free-standing (111) slab of polar orthorhombic (Pca21) ZrO2 with 10 cation layers, polar axis c, bare by one-shot HSE06 on r2SCAN+rVV10 orbitals and geometries (remark: not checked against measurements; the k-mesh can miss a band edge) => χ (bulk CBM, P⁺ surface) 0.90 eV, bulk-referenced electron affinity (negative polarization face) 4.20 eV
Mo(111): C2H2* → 2 CH* by optB88-vdW//rev-vdW-DF2 (remark: not checked against measurements) => energy of reaction with all species adsorbed separately 0.06 eV
clean Si(001)-2x1, reaction SiCl2(g) → SiCl2* (addition to dangling bonds; the Si atom bridges the two sites) at the two atoms of one dimer (bare Si and bare Si), 2.36 nm² cell by rev-vdW-DF2//r2SCAN+rVV10 (remark: not checked against measurements) => reaction energy relative to the separated reactants -2.22 eV
gas-phase reaction Mg(hfac)2 + H2O → Mg(OH)(hfac) + Hhfac, hfac: hexafluoroacetylacetonato by r2SCAN-D4//PBE0-D3(BJ) (remark: not checked against measurements) => ΔH_298K for the reaction 160.2 kJ mol⁻¹
amorphous InGaZnO4, In atom (bonded to 5 O at 2.04 to 2.60 Å), defect-free, quenched sample 7 by r2SCAN meta-GGA (remark: such values missed their lab check, which had only other elements; a learned potential made the glass) => C_Q(¹¹⁵In) -288 MHz, asymmetry parameter η of the electric field gradient tensor 0.55
a C vacancy near the interface of SiO2 on 4H-SiC(1-100), 5.6 Å into the 4H-SiC from interface 1, at a site bonded to 4 Si by r2SCAN meta-GGA (remark: one site in one model; shallow levels aren't counted) => favored charge state with the Fermi energy at the 4H-SiC VBM 2 e, stable charge state for EF at the 4H-SiC conduction band minimum -4 e
gaseous PhNMe2, name: N,N-dimethylaniline by ωB97M-V//ωB97X-D3(BJ) => energy of the relaxed cation relative to the cation at the neutral geometry -0.19 eV
Cu (copper) [Fm-3m], Mo-Cl pair (Mo on Cu's site and Cl on Cu's site), 108-site supercell, 3.96 Å apart, on lattice sites 3.57 Å apart, sharing no host neighbours by r2SCAN meta-GGA => change in relaxation volume upon pair formation 0.8 Å3, maximum host-atom displacement 0.12 Å, Bader charge on Mo 0.52 e, d_min(Mo-Cu) 2.56 Å, displacement of Mo from the ideal lattice site 0.03 Å, Bader charge on Cl -0.60 e
the aqueous cleavage of the Si-O bond of Si(OH)3-OSiH3 (a cluster model of SiO2) by H2O2 (keeping its O-O bond), 3 further explicit waters, etchant at 1 mol/L, an alternative to the lowest path found, associative path by LC-ωPBE-D3(BJ)/SMD//B3LYP-D4 (remark: this method missed its lab check) => ΔG‡ at 25 °C (maximum rise in G from the reactants or any prior minimum) 95.9 kJ mol⁻¹
a free-standing (111) film of 5 cation layers cut from polar orthorhombic (Pca21) Hf0.5Zr0.5O2, polar axis c, Hf and Zr in alternate planes, with 1 HF taken up on each face per 45 Å² cell by r2SCAN+rVV10 (remark: not checked against measurements; includes the effect of the field from its faces' net charge) => half the slab's total excess 2D stress along the 7.14 Å lattice vector (tensile positive) 1.11 N/m, half the slab's total excess 2D stress perpendicular to the 7.14 Å lattice vector (tensile positive) 1.24 N/m, magnitude of the shear component of the excess stress per face along the 7.14 Å axis 0.30 N/m
amorphous SiO2 with 4.1 OH/nm², band of the antisymmetric C-H stretch of CH3 bonded to Si (2 modes per cell) at the reacting site after the step O-H* + SiMe2(NMe2)2 → O-SiMe(NMe2)2* + CH4, 1.5 nm² cell by r2SCAN+rVV10 (remark: such values missed their lab check in r2SCAN+rVV10; one small patch, and a learned potential made the glass; the product may have lower forms) => harmonic frequency ω of the band's lowest-frequency mode 3101 1/cm, position of the band's highest-lying mode in the harmonic approximation 3108 1/cm
AlAs [F-43m], slip by 1/2[1-10] on (111), in the shuffle set, under 2% tensile biaxial strain in the plane by HSE06 on r2SCAN geometries (remark: not checked against measurements) => γus (normal and lateral relaxation) 1187 mJ/m²